the reaction Ru(Me-amd)2(CO)2* + O* → Ru(Me-amd)2(CO)* + CO2* on Ru(10-15), Me-amd: N,N'-dimethylacetamidinate; harmonic transition-state theory on r²SCAN+rVV10//rev-vdW-DF2 (remark: the same calculation in rev-vdW-DF2 missed its lab check on barriers; only an estimate, as no saddle converged); base-10 logarithm of the per-site forward rate constant in s⁻¹ at 200 °C and unit coverages -9.5; base-10 logarithm of the per-site forward rate constant in s⁻¹ at 300 °C and unit coverages -5.3; base-10 logarithm of the per-site forward rate constant in s⁻¹ at 400 °C and unit coverages -2.4; base-10 logarithm of the per-site reverse rate constant in s⁻¹ at 300 °C and unit coverages -7.6
the reaction SiHCl2* → SiCl2* + H* on Si-terminated Mo5Si3(110); harmonic transition-state theory on rev-vdW-DF2 (remark: this method missed its lab check on barriers); log₁₀ of the forward rate constant k_f (s⁻¹) at 200 °C 5.9; log₁₀ of the forward rate constant k_f (s⁻¹) at 300 °C 7.2; log₁₀ of the forward rate constant k_f (s⁻¹) at 400 °C 8.2; base-10 logarithm of the per-site reverse rate constant in s⁻¹ at 300 °C and unit coverages 5.8
the reaction Cu(Me-amd)* + O* → Cu(CH3NC(CH3)NCH2)* + OH* on Cu(111), Me-amd: N,N'-dimethylacetamidinate; harmonic transition-state theory on optB88-vdW//rev-vdW-DF2 (remark: the same calculation in rev-vdW-DF2 missed its lab check on barriers); base-10 logarithm of the per-site forward rate constant in s⁻¹ at 200 °C and unit coverages 5.6; base-10 logarithm of the per-site forward rate constant in s⁻¹ at 300 °C and unit coverages 6.9; base-10 logarithm of the per-site forward rate constant in s⁻¹ at 400 °C and unit coverages 7.8; base-10 logarithm of the per-site reverse rate constant in s⁻¹ at 300 °C and unit coverages 6.8
SiH₂(ad) → SiH(ad) + H(ad) on Co/Si-terminated CoSi(100) precovered with 12.8 × 10¹⁴ Si atoms/cm², 1.17 nm² cell; harmonic transition-state theory on r²SCAN+rVV10//rev-vdW-DF2 (remark: the same calculation in rev-vdW-DF2 missed its lab check on clean surfaces' barriers; the surface itself rearranges; the slab's lower magnetic state isn't used); log₁₀ of the forward rate constant k_f (s⁻¹) at 200 °C 1.9; log₁₀ of the forward rate constant k_f (s⁻¹) at 300 °C 3.8; log₁₀ of the forward rate constant k_f (s⁻¹) at 400 °C 5.2
reaction TiI4* + SiH3* → TiI3* + SiH3I* on Si-terminated TiSi(210) (axes b < c < a); harmonic transition-state theory on rev-vdW-DF2 (remark: this method missed its lab check on barriers; close to its periodic image, so may depend on the cell's size); base-10 logarithm of the per-site forward rate constant in s⁻¹ at 200 °C and unit coverages 8.4; base-10 logarithm of the per-site forward rate constant in s⁻¹ at 300 °C and unit coverages 9.2; base-10 logarithm of the per-site forward rate constant in s⁻¹ at 400 °C and unit coverages 9.8; base-10 logarithm of the per-site reverse rate constant in s⁻¹ at 300 °C and unit coverages 8.5
reaction Co(tmeda)* → Co(CH3N(CH3)CH2CHN(CH3)CH3)* + H* on Si-terminated CoSi2(111), tmeda: tetramethylethylenediamine; harmonic transition-state theory on r²SCAN+rVV10//rev-vdW-DF2 (remark: the same calculation in rev-vdW-DF2 missed its lab check on barriers; the barrier may be too low, as DFT didn't follow the whole path); log₁₀ of the forward rate constant k_f (s⁻¹) at 200 °C 5.5; log₁₀ of the forward rate constant k_f (s⁻¹) at 300 °C 6.9; log₁₀ of the forward rate constant k_f (s⁻¹) at 400 °C 7.9; base-10 logarithm of the per-site reverse rate constant in s⁻¹ at 300 °C and unit coverages 4.4
reaction Ta(N(CH3)2)(NH)* + H* → Ta(NH)* + HN(CH3)2* on N-terminated ε-TaN(10-11); harmonic transition-state theory on r²SCAN+rVV10//rev-vdW-DF2 (remark: the same calculation in rev-vdW-DF2 missed its lab check on barriers; the saddle is only one stage's, and another may be higher; DFT didn't follow the whole path); base-10 logarithm of the per-site forward rate constant in s⁻¹ at 200 °C and unit coverages -10.4; base-10 logarithm of the per-site forward rate constant in s⁻¹ at 300 °C and unit coverages -6.2; base-10 logarithm of the per-site forward rate constant in s⁻¹ at 400 °C and unit coverages -3.2; base-10 logarithm of the per-site reverse rate constant in s⁻¹ at 300 °C and unit coverages 4.7
the reaction RuCl4* + AlCl3* → AlCl4* + RuCl3* on Al-terminated RuAl(100); harmonic transition-state theory on optB88-vdW//rev-vdW-DF2 (remark: the same calculation in rev-vdW-DF2 missed its lab check on barriers; close to its periodic image, so may depend on the cell's size); base-10 logarithm of the per-site forward rate constant in s⁻¹ at 200 °C and unit coverages 1.1; base-10 logarithm of the per-site forward rate constant in s⁻¹ at 300 °C and unit coverages 3.1; base-10 logarithm of the per-site forward rate constant in s⁻¹ at 400 °C and unit coverages 4.5
the reaction MoOI3* → MoOI2* + I* on Si-terminated Mo3Si(110); harmonic transition-state theory on optB88-vdW//rev-vdW-DF2 (remark: the same calculation in rev-vdW-DF2 missed its lab check on barriers); log₁₀ of the forward rate constant k_f (s⁻¹) at 200 °C 10.6; log₁₀ of the forward rate constant k_f (s⁻¹) at 300 °C 10.9; log₁₀ of the forward rate constant k_f (s⁻¹) at 400 °C 11.2; base-10 logarithm of the per-site reverse rate constant in s⁻¹ at 300 °C and unit coverages 8.5
the reaction N2H4* + F* → NH2NH* + HF* on Ir(111) precovered with 11.6 F per nm², 1.03 nm² cell; harmonic transition-state theory on RPBE//rev-vdW-DF2 (remark: a lower minimum lies just before the saddle; may be too fast, as any rise to the separated fragments isn't counted); base-10 logarithm of the per-site forward rate constant in s⁻¹ at 200 °C and unit coverages 6.6; base-10 logarithm of the per-site forward rate constant in s⁻¹ at 300 °C and unit coverages 7.8; base-10 logarithm of the per-site forward rate constant in s⁻¹ at 400 °C and unit coverages 8.6
dissociation of adsorbed SiN(CH₃)₂ into adsorbed N(CH₃)₂ and Si on Mo(321); harmonic transition-state theory on r²SCAN+rVV10//rev-vdW-DF2 (remark: the same calculation in rev-vdW-DF2 missed its lab check on barriers); log₁₀ of the forward rate constant k_f (s⁻¹) at 200 °C 7.5; log₁₀ of the forward rate constant k_f (s⁻¹) at 300 °C 8.5; log₁₀ of the forward rate constant k_f (s⁻¹) at 400 °C 9.2; base-10 logarithm of the per-site reverse rate constant in s⁻¹ at 300 °C and unit coverages 0.5
the reaction SiH4* → SiH3* + H* on Si-terminated C54-TiSi2(111) precovered with 8.8 Si per nm², 1.36 nm² cell; harmonic transition-state theory on r²SCAN+rVV10//rev-vdW-DF2 (remark: the same calculation in rev-vdW-DF2 missed its lab check on clean surfaces' barriers); log₁₀ of the forward rate constant k_f (s⁻¹) at 200 °C 2.5; log₁₀ of the forward rate constant k_f (s⁻¹) at 300 °C 4.0; log₁₀ of the forward rate constant k_f (s⁻¹) at 400 °C 5.1; base-10 logarithm of the per-site reverse rate constant in s⁻¹ at 300 °C and unit coverages -1.3; log10 of the probability of reaction per surface impingement from the gas at 300 °C -8.0